compound, symmetry, case, method, result
trigonal YScO₃, P3m1, -, GGA-PBEsol, lowest zone-centre optic mode frequency (negative when imaginary) 158.2 cm⁻¹; mean electronic dielectric constant ε_∞ 4.830; static refractive index n(0) averaged over directions 2.198; birefringence Δn (n_e − n_o) -0.066
PtPb4, P4/nbm, -, PW91, density of states N(E) averaged over approximately E_F ± 0.2 eV 0.503 states/eV per atom
W₂Se₃S, -, "atomically thin sheet, uniaxial strain ε_xx = +3%, x ∥ shortest lattice vector", GGA-PBE, electron band mass 0.32 m₀
orthorhombic NbTaNa₂O₆, Pmm2, pressure: 12 GPa, GGA-PBEsol, V/N 11.6 A^3/atom